compound  space group  system  functional  single-axis r.m.s. atomic displacement √⟨u²⟩ of Ag at T = 298 K (r2SCAN with van der Waals correction) [Å]
ZnAg<sub>2</sub>I<sub>4</sub>  #227  element: Ag  r2SCAN+rVV10, harmonic  0.231